Simulation summary

A surface Si atom (bonded to 3 N, and to Cl of the adsorbate; 0.4 Å above the adsorbate-free surface's top heavy atom; Si-N 1.68 to 1.73 Å, Si-adsorbate Cl 2.20 Å) beside reacted ZrCl4 (split into Cl2Zr (on N and Si) and 2 × Cl (on Si)) on clean β-Si3N4(10-10) slab (coverage 0.76 per nm²) was studied in PBEsol ΔSCF on r2SCAN+rVV10 geometries (remark: its lab check passed, but had no case like this; other products may be lower), where its BE(Si 2p3/2) relative to E_vac of the surface prior to adsorption (single-line experimental calibration) equals 108.41 eV and its ΔBE(Si 2p3/2) vs. the substrate peak equals 1.14 eV.

Within PBEsol ΔSCF on r2SCAN+rVV10 geometries, a surface Si atom (bonded to N and Si, and to 2 O of the adsorbate; 0.9 Å below the adsorbate-free surface's top heavy atom) beside reacted RuO4 (split into ORu (on Si) and 3 × O (on Si)) on NH2/H-terminated Si(100)-(2×1) (one of each per dimer, all NH2 on the same side of the dimer row) (coverage 0.85 per nm²) (remark: its lab check passed, but had no case like this; other products may be lower) is found to have a BE(Si 2p3/2) relative to E_vac of the surface prior to adsorption (single-line experimental calibration) of 105.37 eV and a ΔBE(Si 2p3/2) vs. the substrate peak of 1.98 eV.